gaseous HfCp2F, name: bis(cyclopentadienyl)fluorohafnium | ωB97X-D3(BJ) | length of the shortest bond between central Hf and ligand C 2.457 Å | longest center-to-ligand Hf–C distance 2.504 Å | r(Hf-F) 1.953 Å | angle at Hf between the Cp ring centers 135 deg | angle between the Hf–Cp centroid vector and the Hf–F bond 113 deg
gaseous HfCpBr2⁻, singlet, anion of: dibromo(cyclopentadienyl)hafnium | ωB97X-D3(BJ) (remark: a ground state's spin is unsure) | length of the shortest bond between central Hf and ligand C 2.295 Å | longest center-to-ligand Hf–C distance 2.533 Å | length of the shortest bond between central Hf and ligand Br 2.569 Å | longest center-to-ligand Hf–Br distance 2.579 Å | Br–Hf–Br angle 116 deg | minimum Br–Hf–Cp angle 116 deg